NbSnSb in Fddd by r2SCAN → 5s orbital population per Sb atom (occupied states) 1.6, centre of gravity of the occupied Sb 5s states with respect to the Fermi energy -9.88 eV, 5p orbital population per Sb atom (occupied states) 3.2, centre of gravity of the occupied Sb 5p states with respect to the Fermi energy -3.58 eV
Li₂Mn₃PuS₆ in C2/m, No. 12 by r2SCAN → 3d orbital population per Mn atom (occupied states) 5.3, band center ε_3d − E_VBM of occupied Mn states -2.92 eV, 6d orbital population per Pu atom (occupied states) 2.5, 5f orbital population per Pu atom (occupied states) 5.2, band center ε_5f − E_VBM of occupied Pu states -1.37 eV, 3p orbital population per S atom (occupied states) 4.9
KTlF₄ in P3₁, No. 144 by r2SCAN → 2p orbital population per F atom (occupied states) 5.6, band center ε_2p − E_VBM of occupied F states -1.12 eV
RuBrF3 in Cmmm by r2SCAN+rVV10 → 4d orbital population per Ru atom (occupied states) 5.9, band center ε_4d − E_VBM of occupied Ru states -3.05 eV, 4p orbital population per Br atom (occupied states) 5.0, band center ε_4p − E_VBM of occupied Br states -2.85 eV, 2p orbital population per F atom (occupied states) 5.5, band center ε_2p − E_VBM of occupied F states -4.03 eV
K2Cu(SO4)2·6H2O in P21/c by r2SCAN+U → 3p orbital population per K atom (occupied states) 6.0, band center ε_3p − E_VBM of occupied K states -11.26 eV, 3d orbital population per Cu atom (occupied states) 9.2, band center ε_3d − E_VBM of occupied Cu states -3.05 eV, 1s orbital population per H atom (occupied states) 0.4, band center ε_1s − E_VBM of occupied H states -7.20 eV
Ti₅PtSb₂ in I4/mcm, No. 140 by r2SCAN → 3d orbital population per Ti atom (occupied states) 3.0, centre of gravity of the occupied Ti 3d states with respect to the Fermi energy -1.56 eV, 5d orbital population per Pt atom (occupied states) 8.8, centre of gravity of the occupied Pt 5d states with respect to the Fermi energy -4.20 eV, 5s orbital population per Sb atom (occupied states) 1.5, centre of gravity of the occupied Sb 5s states with respect to the Fermi energy -10.49 eV
BiSF in P3m1, No. 156 by r2SCAN+rVV10 → 2p orbital population per F atom (occupied states) 5.6, band center ε_2p − E_VBM of occupied F states -4.21 eV
Ba₆NiPdAu₂ in R3, No. 146 by r2SCAN → 5p orbital population per Ba atom (occupied states) 6.0, centre of gravity of the occupied Ba 5p states with respect to the Fermi energy -14.22 eV, 3d orbital population per Ni atom (occupied states) 9.2, centre of gravity of the occupied Ni 3d states with respect to the Fermi energy -1.19 eV, 4d orbital population per Pd atom (occupied states) 9.7, centre of gravity of the occupied Pd 4d states with respect to the Fermi energy -2.70 eV
Hf₃IrAl₃Si₂ in P6̄2m, No. 189 by r2SCAN → 3p orbital population per Si atom (occupied states) 3.0, centre of gravity of the occupied Si 3p states with respect to the Fermi energy -4.12 eV
AgH₂As₃O₉ in P1̄, No. 2 by r2SCAN → 4p orbital population per As atom (occupied states) 1.2, band center ε_4p − E_VBM of occupied As states -6.92 eV, 2p orbital population per O atom (occupied states) 4.8, band center ε_2p − E_VBM of occupied O states -4.37 eV
Li₂Ag₄InGa in P4/mmm, No. 123 by r2SCAN → 4s orbital population per Ga atom (occupied states) 1.4, centre of gravity of the occupied Ga 4s states with respect to the Fermi energy -6.69 eV, 4p orbital population per Ga atom (occupied states) 2.9, centre of gravity of the occupied Ga 4p states with respect to the Fermi energy -2.87 eV
Ba₃In₂Al₂ in C2/m, No. 12 by r2SCAN → 5p orbital population per Ba atom (occupied states) 6.0, centre of gravity of the occupied Ba 5p states with respect to the Fermi energy -14.05 eV, 5s orbital population per In atom (occupied states) 1.5, centre of gravity of the occupied In 5s states with respect to the Fermi energy -5.07 eV, 5p orbital population per In atom (occupied states) 2.7, centre of gravity of the occupied In 5p states with respect to the Fermi energy -1.20 eV
La₂CrN₃ in Immm, No. 71 by r2SCAN → 2p orbital population per N atom (occupied states) 4.0, centre of gravity of the occupied N 2p states with respect to the Fermi energy -2.36 eV
RbAu2P in Cmcm by r2SCAN+rVV10 → 4p orbital population per Rb atom (occupied states) 6.0, band center ε_4p − E_VBM of occupied Rb states -11.46 eV, 5d orbital population per Au atom (occupied states) 9.7, band center ε_5d − E_VBM of occupied Au states -3.88 eV, 3p orbital population per P atom (occupied states) 4.1, band center ε_3p − E_VBM of occupied P states -3.17 eV
Ni₂HfSn in P6₃/mmc, No. 194 by r2SCAN → 5p orbital population per Sn atom (occupied states) 3.1, centre of gravity of the occupied Sn 5p states with respect to the Fermi energy -3.81 eV
hexagonal ytterbium manganite in P6₃cm, No. 185 by r2SCAN+U → 5d orbital population per Yb atom (occupied states) 1.2, band center ε_5d − E_VBM of occupied Yb states -3.58 eV, 4f orbital population per Yb atom (occupied states) 13, band center ε_4f − E_VBM of occupied Yb states -1.43 eV, 3d orbital population per Mn atom (occupied states) 4.9, band center ε_3d − E_VBM of occupied Mn states -3.22 eV
CuMnFeS₄ in P4₁22, No. 91 by r2SCAN → 3p orbital population per S atom (occupied states) 4.8, centre of gravity of the occupied S 3p states with respect to the Fermi energy -3.77 eV
C₁₈H₃₀N₄O₈S₂ in P1̄, No. 2 by r2SCAN+rVV10 → 2p orbital population per C atom (occupied states) 2.7, band center ε_2p − E_VBM of occupied C states -5.47 eV, 1s orbital population per H atom (occupied states) 0.6, band center ε_1s − E_VBM of occupied H states -5.62 eV, 2p orbital population per O atom (occupied states) 4.7, band center ε_2p − E_VBM of occupied O states -3.34 eV
La₄RuRh in P2₁/c, No. 14 by r2SCAN → 4d orbital population per Rh atom (occupied states) 8.3, centre of gravity of the occupied Rh 4d states with respect to the Fermi energy -2.83 eV
Y2ScGa6 in P6/mmm by r2SCAN → 4p orbital population per Ga atom (occupied states) 2.4, centre of gravity of the occupied Ga 4p states with respect to the Fermi energy -2.98 eV
Ba2PbB6O12 in R-3c by r2SCAN → 5p orbital population per Ba atom (occupied states) 5.9, band center ε_5p − E_VBM of occupied Ba states -10.78 eV, 6s orbital population per Pb atom (occupied states) 1.9, band center ε_6s − E_VBM of occupied Pb states -4.94 eV, 6p orbital population per Pb atom (occupied states) 0.8, band center ε_6p − E_VBM of occupied Pb states -3.38 eV
KCr₃O₈ in C2/m, No. 12 by r2SCAN+U → 3p orbital population per K atom (occupied states) 6.0, band center ε_3p − E_VBM of occupied K states -11.42 eV, 3d orbital population per Cr atom (occupied states) 3.9, band center ε_3d − E_VBM of occupied Cr states -3.82 eV, 2p orbital population per O atom (occupied states) 4.7, band center ε_2p − E_VBM of occupied O states -2.98 eV
Cu₂Cr₃TaS₈ in Pmna, No. 53 by r2SCAN → 3d orbital population per Cu atom (occupied states) 9.7, band center ε_3d − E_VBM of occupied Cu states -2.17 eV, 3d orbital population per Cr atom (occupied states) 4.7, band center ε_3d − E_VBM of occupied Cr states -2.63 eV, 5d orbital population per Ta atom (occupied states) 3.5, 3p orbital population per S atom (occupied states) 4.7
lithium lanthanum tetraphosphate in C2/c, No. 15 by r2SCAN → 2p orbital population per O atom (occupied states) 5.0, band center ε_2p − E_VBM of occupied O states -2.40 eV